First-principles data

formula; space group; method; plasma energy [eV]; rms band velocity at the Fermi level [×10⁵ m/s]; ρ0λ product [×10⁻¹⁶ Ω m²]; lowest Drude plasma frequency [eV]; maximum Drude plasma frequency [eV]; ρλ product along the best axis [×10⁻¹⁶ Ω m²]
La3Rh2Au2Ge4; Immm, #71; DFT (r2SCAN); 3.27; 4.02; 19.7; 2.83; 3.68; 18.3